- Ag3NiAl4 (space group P4/mmm): MACE-MPA-0 (machine-learned potential) (remark: without LO-TO splitting) ω_max(Γ) 308 cm⁻¹
- BaAuGa2Al (space group I-4m2): PBEsol (remark: without LO-TO splitting) ω_max(Γ) 240 cm⁻¹
- ordered ZnIn0.5Ga1.5O4 (space group R-3m): PET-OMAD-S (machine-learned potential) (remark: without LO-TO splitting) ω_max(Γ) 647 cm⁻¹
- K2NbAsO6 (space group Fm-3m): PET-OMAD-S (machine-learned potential) (remark: without LO-TO splitting) ω_max(Γ) 807 cm⁻¹
- hexagonal barium bromide, +3% [1-100] uniaxial strain, lateral dimensions fixed: r2SCAN (remark: without LO-TO splitting) ω_max(Γ) 132 cm⁻¹
- InGa3Al2P6 (space group Pmm2): PET-OMAD-S+D3(BJ) (machine-learned potential) (remark: without LO-TO splitting) ω_max(Γ) 452 cm⁻¹
- BaCa4Cd (space group P4/mmm), under biaxial strain of +3% in the (001) plane, other dimensions fixed: PBEsol (remark: without LO-TO splitting) ω_max(Γ) 167 cm⁻¹
- GeSi5 (space group Imm2): PBEsol (remark: without LO-TO splitting) ω_max(Γ) 499 cm⁻¹
- CsKIn2O2 (space group Cm): HSE06 (remark: without LO-TO splitting) ω_max(Γ) 398 cm⁻¹
- LaReSi2 (space group Cmcm): HSE06 (remark: without LO-TO splitting) ω_max(Γ) 425 cm⁻¹
- NaOsF6 (space group R-3m): HSE06 (remark: without LO-TO splitting) ω_max(Γ) 701 cm⁻¹
- Ti3C2N (space group P-3m1), uniaxially strained by +2.4% along [1-100]: SevenNet-l3i5 (machine-learned potential) (remark: without LO-TO splitting) ω_max(Γ) 658 cm⁻¹